DFT results

Task: estimate the r2SCAN result for As2Ni7Sb2V [I4/mmm, tetragonal].
Answer: magnetic moment per atom 0.1 μB per atom

Task: estimate the r2SCAN result for Cu5Li8O10 [Cm, monoclinic].
Answer: magnetic moment per atom 0.0 μB per atom

Q: What does r2SCAN give for Na2MgUS4 [P2/m]?
A: The magnetic moment per atom is 0.2 μB per atom.

Task: estimate the r2SCAN+U result for CoPtNpO6 [P-31c].
Answer: magnetic moment per atom 0.4 μB per atom

Q: What does r2SCAN give for TiFe4Ga [F-43m]?
A: The magnetic moment per atom is 1.2 μB per atom.

Q: What does r2SCAN+rVV10 give for AgBr6Ce [P-1, triclinic]?
A: The magnetic moment per atom is 0.0 μB per atom.

Q: What does r2SCAN give for AgNi6Y12 [Im-3, cubic]?
A: The magnetic moment per atom is 0.2 μB per atom.

Q: What does r2SCAN give for Sr3Ca2Mg4 [P-3m1]?
A: The magnetic moment per atom is 0.1 μB per atom.

Task: estimate the r2SCAN result for Rb3EuF6 [R-3m].
Answer: magnetic moment per atom 0.6 μB per atom

Task: estimate the r2SCAN result for K2NpO6Pu [Fm-3m, cubic].
Answer: magnetic moment per atom 0.0 μB per atom

Task: estimate the r2SCAN result for Al4FeIrY2 [Amm2, orthorhombic].
Answer: magnetic moment per atom 0.0 μB per atom

Q: What does r2SCAN+U give for Mg4NiO5 [C2/m, monoclinic]?
A: The magnetic moment per atom is 0.2 μB per atom.

Task: estimate the r2SCAN result for CrRh3 [Pmmn, orthorhombic].
Answer: magnetic moment per atom 0.0 μB per atom

Task: estimate the r2SCAN result for Ni2Rh5V5 [C2/m, monoclinic].
Answer: magnetic moment per atom 0.0 μB per atom

Q: What does r2SCAN give for Co5GaMn4 [P4/mmm, tetragonal]?
A: The magnetic moment per atom is 0.0 μB per atom.

Q: What does r2SCAN give for ThCr2Si2-type LaCo2Si2 [I4/mmm]?
A: The magnetic moment per atom is 0.0 μB per atom.